| Compound | System | Method | Log10 of the forward rate constant in s⁻¹ (200 °C, per site at unit coverages) |
|---|---|---|---|
| the reaction Rh(acac)(cod)* + O* → Rh(cyclo[CCH2CH2CHCHCH2CH2CH])(acac)* + OH* on Rh(211) | acac: acetylacetonate, cod: 1,5-cyclooctadiene | harmonic transition-state theory on RPBE//rev-vdW-DF2 | 0.9 |